First-principles data

DFT (r2SCAN) gives the (24-1) face of Ba15ZnO4F24 in Cm, no. 8 a surface energy of 0.3 J/m2. DFT (PBEsol) predicts that the (201) surface of LaSnO in P4/nmm has a surface energy of 0.7 J/m2. DFT (r2SCAN) predicts that the (100) face of antiperovskite Eu3PbO has a surface energy of 0.8 J/m2. DFT (r2SCAN) predicts that the (10-11) surface of Ta6CN2 in P-31m has a surface energy of 3.0 J/m2. DFT (r2SCAN) gives the (51-1) surface of Ni8Ir2Ge in C2/m a surface energy of 2.0 J/m2. DFT (r2SCAN) gives the (210) face of Zr5Si4 in P41212, no. 92 a surface energy of 2.1 J/m2. DFT (r2SCAN) gives the (0001) surface of LiPd6Pb in P63/mmc a surface energy of 1.1 J/m2. DFT (r2SCAN) predicts that the (110) face of inverse Heusler Fe2CoSi in F-43m, no. 216 has a surface energy of 2.3 J/m2. DFT (r2SCAN) predicts that the (13-1) face of monoclinic Cu2GeS3 (remark: may be polar) has a surface energy of 0.5 J/m2. DFT (r2SCAN) predicts that the (021) face of HfAu3 in Pmmn, no. 59 has a surface energy of 1.2 J/m2. DFT (r2SCAN) gives the (131) face of GdZn3 in Pnma, no. 62 a surface energy of 1.2 J/m2. DFT (r2SCAN) predicts that the (310) face of HgZn3Se4 in P-43m, no. 215 (remark: perhaps lowered by a distortion) has a surface energy of 0.4 J/m2. DFT (r2SCAN) gives the (110) face of Mn6Fe7 in P-1, no. 2 a surface energy of 2.3 J/m2. DFT (r2SCAN) predicts that the (100) face of Sc3Ir4Ga8 in Fm-3m, no. 225 has a surface energy of 1.6 J/m2. r²SCAN+rVV10 predicts that the (10-10) face of Ta2N in P-31m, no. 162 has a surface energy of 3.4 J/m2. DFT (r2SCAN) predicts that the (11-20) face of Ba3ZrRu2O9 in P63/mmc, no. 194 has a surface energy of 1.4 J/m2. DFT (r2SCAN) predicts that the (01-12) surface of CoNi8 in P-3m1 has a surface energy of 2.3 J/m2. DFT (r2SCAN) predicts that the (013) face of Ca3Au3In in Pnma, no. 62 has a surface energy of 0.8 J/m2. DFT (r2SCAN) predicts that the (211) surface of Ni3Al15Ge4 in Im-3m (no spin) has a surface energy of 1.3 J/m2. DFT (r2SCAN) predicts that the (101) surface of SrCaPb in Pnma has a surface energy of 0.7 J/m2. DFT (r2SCAN) gives the (10-11) surface of LaPt3Al2 in P6/mmm a surface energy of 1.5 J/m2. DFT (r2SCAN) gives the (100) face of Zr3Zn2O in P4132, no. 213 a surface energy of 1.8 J/m2. r²SCAN+rVV10 predicts that the (010) face of KSCN in Pbcm, no. 57 has a surface energy of 0.3 J/m2. DFT (r2SCAN) gives the (101) surface of CaPtGe in Pnma a surface energy of 0.8 J/m2.